Computed values

Calculations on a Bi atom occupying an Y lattice site in cubic yttrium(III) oxide [#206] (Y site, CN = 6 (O), d_avg = 2.28 Å, M = 1 μB (q = -1), 0 μB (q = -2), metastable at q = -2) with hybrid DFT (HSE06) (remark: one charge is never the lowest (negative U); such barriers missed their lab check, and real ones can be far lower) yield a classical e⁻ capture barrier (CCD curve crossing, q_initial = -1) of 0.01 eV and a nonradiative electron capture barrier in the Marcus approximation, charge state -1 before capture of 0.01 eV.
With HISS, we obtain for a complex of a substitutional Sn atom and a F interstitial defect in c-silicon (total spin moment of 1 μB in the 0 charge state and 0 μB in the -1 charge state, with a metastable structure in the 0 charge state) (remark: one charge is never the lowest (negative U); from an extrapolated curve; such barriers missed their lab check, and real ones can be far lower) a classical hole-capture energy barrier from the crossing of the configuration-coordinate curves, initial charge -1 of 0.06 eV.
With DD-r2SCAN, we obtain for Ca on Ga's site next to Cd on Ga's site in wurtzite GaN [P63mc] (net spin 1 μB at charge +1 and 0 μB at charge 0) (remark: the spin is unsure; may be a broken-symmetry spin state; from an extrapolated curve; such barriers missed their lab check, and real ones can be far lower) a classical hole-capture energy barrier from the crossing of the configuration-coordinate curves, initial charge 0 of 0.00 eV and a Marcus activation energy for hole capture by the defect in charge state 0 of 0.01 eV.
With DFT (r2SCAN), we obtain for a Sn atom occupying a Mg lattice site in B1 magnesia (spin state with total moment 1 μB for defect charge +1 and 0 μB for defect charge 0) (remark: one charge is never the lowest (negative U); such barriers missed their lab check, and real ones can be far lower) a classical e⁻ capture barrier (CCD curve crossing, q_initial = +1) of 0.15 eV, a nonradiative electron capture barrier in the Marcus approximation, charge state +1 before capture of 0.12 eV, a classical hole-capture energy barrier from the crossing of the configuration-coordinate curves, initial charge 0 of 1.17 eV and a Marcus activation energy for hole capture by the defect in charge state 0 of 0.99 eV.
With DFT (r2SCAN), we obtain for a complex of a C atom occupying a Si lattice site and a N vacancy in β-silicon nitride (N site, CN = 3 (Si), d_avg = 1.74 Å, M = 1 μB (q = -2), 0 μB (q = -3), metastable at q = -3) (remark: the same atoms are lower as another defect; such barriers missed their lab check, and real ones can be far lower) a classical e⁻ capture barrier (CCD curve crossing, q_initial = -2) of 0.18 eV and a nonradiative electron capture barrier in the Marcus approximation, charge state -2 before capture of 0.18 eV.
With hybrid DFT (HSE06), we obtain for a N atom occupying an O lattice site in theta-aluminium oxide [#12] (O site, CN = 3 (Al), d_avg = 1.79 Å, M = 1 μB (q = 0), 0 μB (q = -1), metastable at q = -1) (remark: such barriers missed their lab check, and real ones can be far lower) a classical e⁻ capture barrier (CCD curve crossing, q_initial = 0) of 0.73 eV, a nonradiative electron capture barrier in the Marcus approximation, charge state 0 before capture of 0.76 eV, a classical hole-capture energy barrier from the crossing of the configuration-coordinate curves, initial charge -1 of 0.84 eV and a Marcus activation energy for hole capture by the defect in charge state -1 of 0.73 eV.
Calculations on interstitial H in cubic BAs [F-43m] (net spin 1 μB at charge 0 and 0 μB at charge -1, in a metastable form at charge -1) with DFT (r2SCAN) (remark: such barriers missed their lab check, and real ones can be far lower) yield a classical e⁻ capture barrier (CCD curve crossing, q_initial = 0) of 0.01 eV and a nonradiative electron capture barrier in the Marcus approximation, charge state 0 before capture of 0.00 eV.
Calculations on a B vacancy in h-boron nitride (spin state with total moment 1 μB for defect charge 0 and 2 μB for defect charge -1) with hybrid DFT (HSE06) (remark: may be a broken-symmetry spin state; such barriers missed their lab check, and real ones can be far lower) yield a classical hole-capture energy barrier from the crossing of the configuration-coordinate curves, initial charge -1 of 0.83 eV and a Marcus activation energy for hole capture by the defect in charge state -1 of 0.75 eV.
Calculations on Pd on Al's site in wurtzite AlN [P63mc] (net spin 2 μB at charge +1 and 3 μB at charge 0) with HISS (remark: such barriers missed their lab check, and real ones can be far lower) yield a classical hole-capture energy barrier from the crossing of the configuration-coordinate curves, initial charge 0 of 0.21 eV and a Marcus activation energy for hole capture by the defect in charge state 0 of 0.15 eV.
With hybrid DFT (HSE06), we obtain for N on O's site next to interstitial H in β-Ga2O3 [C2/m] (on the O site with 3 Ga neighbours at a mean 1.87 Å, net spin 1 μB at charge +1 and 0 μB at charge 0, in a metastable form at charge 0) (remark: one charge is never the lowest (negative U); the host also self-traps holes; such barriers missed their lab check, and real ones can be far lower) a classical hole-capture energy barrier from the crossing of the configuration-coordinate curves, initial charge 0 of 0.60 eV and a Marcus activation energy for hole capture by the defect in charge state 0 of 0.51 eV.
Calculations on an O atom occupying an As lattice site in zincblende gallium(III) arsenide [#216] (spin state with total moment 0 μB for defect charge +1 and 1 μB for defect charge 0) with hybrid DFT (HSE06) (remark: one charge is never the lowest (negative U); such barriers missed their lab check, and real ones can be far lower) yield a classical e⁻ capture barrier (CCD curve crossing, q_initial = +1) of 0.00 eV, a nonradiative electron capture barrier in the Marcus approximation, charge state +1 before capture of 0.00 eV, a classical hole-capture energy barrier from the crossing of the configuration-coordinate curves, initial charge 0 of 0.32 eV and a Marcus activation energy for hole capture by the defect in charge state 0 of 0.30 eV.
With DD-r2SCAN, we obtain for a vanadium atom occupying a Ga lattice site in zincblende gallium(III) phosphide [#216] (spin state with total moment 2 μB for defect charge 0 and 3 μB for defect charge -1) (remark: from an extrapolated curve; such barriers missed their lab check, and real ones can be far lower) a classical e⁻ capture barrier (CCD curve crossing, q_initial = 0) of 0.40 eV.
Calculations on a complex of a C atom occupying an O lattice site and a Si atom occupying a Hf lattice site in monoclinic hafnium dioxide (O site, CN = 4 (Hf), d_avg = 2.20 Å, M = 0 μB (q = +2), 1 μB (q = +1), metastable at q = +2) with DFT (r2SCAN) (remark: it has rearranged away from the named sites; one charge is never the lowest (negative U); such barriers missed their lab check, and real ones can be far lower) yield a classical e⁻ capture barrier (CCD curve crossing, q_initial = +2) of 0.82 eV and a nonradiative electron capture barrier in the Marcus approximation, charge state +2 before capture of 0.73 eV.
With HISS, we obtain for a complex of a C atom occupying an O lattice site and a H interstitial defect in ordered Hf0.5Zr0.5O2 [#7] (on the O sublattice with 2 Hf and 1 Zr neighbours, average bond length 2.11 Å, total magnetization 1 μB for q = +2 and 0 μB for q = +1, in a metastable structure at q = +1) (remark: it has rearranged away from the named sites; one charge is never the lowest (negative U); such barriers missed their lab check, and real ones can be far lower) a classical e⁻ capture barrier (CCD curve crossing, q_initial = +2) of 1.37 eV and a nonradiative electron capture barrier in the Marcus approximation, charge state +2 before capture of 1.18 eV.
Calculations on a Se atom occupying an O lattice site in zincite (zinc(II) oxide) (spin state with total moment 1 μB for defect charge +1 and 0 μB for defect charge 0) with hybrid DFT (HSE06) (remark: such barriers missed their lab check, and real ones can be far lower) yield a classical e⁻ capture barrier (CCD curve crossing, q_initial = +1) of 0.87 eV.
Calculations on a Cr atom occupying a Zn lattice site in zincblende zinc(II) selenide [#216] (spin state with total moment 3 μB for defect charge +1 and 4 μB for defect charge 0) with hybrid DFT (HSE06) (remark: from an extrapolated curve; such barriers missed their lab check, and real ones can be far lower) yield a classical e⁻ capture barrier (CCD curve crossing, q_initial = +1) of 1.89 eV and a classical hole-capture energy barrier from the crossing of the configuration-coordinate curves, initial charge 0 of 0.01 eV.